compound	case	method	remark	minimum energy thermochemically required for the reaction at 0 K [eV]
gas-phase ion-pair formation e⁻ + SbCl2(OiPr) → SbCl2⁻ + OiPr⁺ (rearranged) + e⁻	-	CCSD(T)//ωB97X-D3(BJ)	not checked against measurements; a ground state's spin is unsure	7.11
gas-phase electron-impact dissociative ionization of NbCl₅·THF to neutral NbCl₅ + THF⁺, with 2 electrons outgoing	thf: tetrahydrofuran	r2SCAN-D4//ωB97X-D3(BJ)	not checked against measurements	9.85
gas-phase dissociative ionization e⁻ + SbH2(SMe) → SbH2 + SMe⁺ (rearranged) + 2 e⁻	-	CCSD(T)//ωB97X-D3(BJ)	not checked against measurements	10.21
gas-phase dissociative electron attachment e⁻ + TiCl2(OMe)2 → TiCl(OMe)2⁻ + Cl	-	CCSD(T)//ωB97X-D3(BJ)	not checked against measurements; a large triples correction; a ground state's spin is unsure	3.80